Computed values

hafnium oxide (space group C2/m, No. 12); BLYP (remark: doubtful: it includes the strain energy of another functional's geometry); formation enthalpy: -3.76 eV atom⁻¹; vs experiment: HfO2 (monoclinic, P21/c): formation enthalpy -1144.7 kJ/mol (298 K)
ScGaP2 (space group P3m1, No. 156); PET-OMAD-S+D3(BJ) (machine-learned potential); formation enthalpy: -0.57 eV atom⁻¹
CsKI2 (space group P-3m1, No. 164); PBEsol; formation enthalpy: -1.68 eV atom⁻¹
Ca2Mn2SiO7 (space group P21, No. 4); PBE+U; formation enthalpy: -2.82 eV atom⁻¹